crystal & space group & case & functional & remark & result & experimental value \\
\hline
AlSiTe & R-3m & - & r²SCAN+rVV10 & - & ionisation energy of a hydrogen-like donor 129.3 meV; effective Bohr radius of a hydrogenic donor 6.0 Å; effective static dielectric constant seen by a point charge 9.2 & - \\
CuHg2InS4 & I-4 & - & HSE06 & - & calculated band gap 0.67 eV & - \\
L12 Cu3Au & Pm-3m & (111) surface & PET-MAD, on structures that it relaxed and DFT didn't & on (111), next to Cu & MLIP energy of adjacent coadsorbed H2O fragments (MLIP-relaxed structures) -0.54 eV & - \\
TiPd3In & P4/mmm & (1 1 0) surface plane & r2SCAN & - & ΔE_ads of undissociated H2O at the r²SCAN level -1.09 eV & - \\
Sc2Co5B4 & Pbam & - & r2SCAN & - & bulk modulus B_0 211 GPa & - \\
MgV4O10 & P-1 & - & r²SCAN+U & the magnetic order is undecided & maximum local magnetic moment 0.74 μ_B; μ_0M_s 0.13 T; energy gain of the FM state over the most stable alternative spin configuration 0.0 meV per magnetic atom & - \\
Ta2NiP & P21/m & (10-1) surface, no spin & r2SCAN & - & surface energy per unit area 2.79 J/m^2 & - \\
Hf36In18BN18 & Cm & no spin & r2SCAN & - & mean atomic volume 16.8 Å^3/atom & - \\
cristobalite-like germanium(IV) selenide & I-42d & interstitial H atom (H_i) & r²SCAN+rVV10, against HSE06's band edges & - & deepest defect energy level (above the VBM or below the CBM, whichever is closer) 0.94 eV; donor ionization energy 0.94 eV; acceptor ionization energy ΔE_A from the valence band edge 1.43 eV; defect formation energy of interstitial hydrogen in the +1 charge state for E_F at the top of the valence band 0.34 eV & - \\
AgBi3S5 & C2/m & - & r²SCAN+rVV10 & - & density 6.75 g/cm3; decomposition energy (negative if stable) -3 meV/atom; cohesive energy (E_coh) 3.29 eV per atom & density = 6.8 g/cm³ (pavonite, calculated from X-ray cell) \\
SrMg2Ga2N4 & P4/m & - & HSE06 & - & ΔH_f -0.69 eV per atom & - \\
Hf2Ni & I4/mcm & - & LDA & - & ΔH_f -0.37 eV per atom & - \\
shortite Na2Ca2(CO3)3 & - & (1 1 1) surface plane & r²SCAN+rVV10 & - & surface energy per unit area 0.71 J/m^2 & - \\
DyCrSe3 & Pnma & - & r²SCAN+rVV10 & - & ΔH_f -1.49 eV per atom & - \\
Fe5B2 & Cmmm & - & r2SCAN & - & mean atomic volume 9.7 Å^3/atom & - \\
Bi4MgO9 & P2/c & - & r2SCAN & - & ΔH_f -1.30 eV per atom & - \\
Na2CrF4 & P21/c & - & HSE06 (on a learned potential's structures, which DFT didn't relax again where its forces were small, with any size correction from that potential's own relaxations, and in HSE06's lattice) & - & V_F hopping barrier E_mig for the easiest percolating pathway at the HSE06 level 0.503 eV & - \\
Ba3Zn3Ga2 & Cmcm & - & r2SCAN & - & density 5.33 g/cm3; decomposition energy (negative if stable) 35 meV/atom; cohesive energy (E_coh) 2.35 eV per atom; total DOS at the Fermi energy 0.62 per eV per atom & - \\
NbWB & Cmcm & (111) surface & r2SCAN & on (111), with the saddle 0.41 eV below the gas & DFT-r2SCAN reaction barrier for H2O dissociation starting from the free molecule and clean surface 0.00 eV & - \\
Ti5Sn3 & P63/mcm & (0001) surface plane & LDA & - & surface energy per unit area 1.72 J/m^2 & - \\
Sr7NiRh8Te8O48 & P1 & - & HSE06 & - & calculated band gap 1.61 eV & - \\
RbK2SmV2O8 & P-3m1 & - & r2SCAN & - & ΔH_f -2.78 eV per atom & - \\
Zr2Ti3Ge4 & P21/c & - & r2SCAN & - & ΔH_f -0.89 eV per atom & - \\
Sr2La8Si5CO26 & P1 & (1 0 0) surface plane & r2SCAN & - & surface energy per unit area 0.94 J/m^2 & - \\
CuSn2Sb3 & Cc & (1 1 0) surface plane & the study of adsorption in HSE06+D4 (starting from r²SCAN's structures) & - & N adsorption energy (HSE06+D4) 1.25 eV & - \\
Cu2ZnSiTeS3 & P1 & - & r²SCAN+rVV10 & - & density 4.70 g/cm3; decomposition energy (negative if stable) 46 meV/atom; cohesive energy (E_coh) 3.83 eV per atom & - \\
PaTc2Ga & Fm-3m & - & r2SCAN & - & surface energy of the most stable facet and termination 1.36 J/m^2 & - \\
AgIr2O6 & P-31m & - & r2SCAN & - & shear modulus μ 36 GPa; modulus of elasticity 97 GPa & - \\
sodium metazirconate (Na2ZrO3) & C2/m & no spin & r2SCAN & - & density 4.13 g/cm3; cohesive energy (E_coh) 5.54 eV per atom & Na2ZrO3 (hexagonal): density = 4 g/cm³ \\
BaAs2 & Pc & (0 1 0) surface plane & r²SCAN+rVV10 & may be polar & surface energy per unit area 0.65 J/m^2 & - \\
La4PtO8 & C2/m & (111) surface & r²SCAN+U+rVV10 & - & valence band maximum below the vacuum level 3.69 eV & - \\
X2-scandium monosilicate & - & interstitial Fe atom (Fe_i) & r²SCAN, against HSE06's band edges & - & donor ionization energy 1.33 eV; acceptor ionization energy ΔE_A from the valence band edge 5.54 eV; deepest defect energy level (above the VBM or below the CBM, whichever is closer) 2.83 eV & - \\